When CoCuInSb (No. 10) is calculated with r²SCAN, the density is 8.480 g/cm³, the mean distance to the nearest neighbour is 2.553 Å, the lattice constant a is 5.035 Å, the lattice constant b is 3.967 Å, the lattice constant c is 7.046 Å and the β of the conventional cell is 91.94 °.